Calculations on Ga2 Ge2 Te5 (Cm, monoclinic) with HSE06 yield a calculated electronic band gap of 0.00 eV.
With PBEsol, we obtain for Cl3 Cs2 I3 Ir1 (R3m, rhombohedral) a calculated electronic band gap of 0.00 eV.
With LDA, we obtain for SnCd2Se2Te (P3m1) (at 6 GPa) a calculated electronic band gap of 0.00 eV.
With PBEsol, we obtain for ordered Si0.5Ge0.5 (P3m1, trigonal) (under 3 GPa pressure) a calculated electronic band gap of 0.19 eV. Experimentally, Si0.5Ge0.5 (alloy, amorphous) has an optical gap of 1.45 eV (film, hydrogenated a-Si,Ge:H, about 50 at.% Ge, glow discharge, Tauc plot).
Calculations on O6 Pb1 Sn1 Ti2 (P4/mmm, tetragonal) (under 1.5 GPa pressure) with PBE yield a calculated electronic band gap of 1.26 eV.
With r2SCAN, we obtain for Cd6 S5 Se1 (P3m1, trigonal) a calculated electronic band gap of 1.27 eV.
With HSE06, we obtain for Li3SbO4 (I4/mmm) a calculated electronic band gap of 3.51 eV.
With PBE, we obtain for TaNb4C5 (R-3m) (+4.5% biaxial strain in the (0001) plane, other dimensions held) a calculated electronic band gap of 0.00 eV.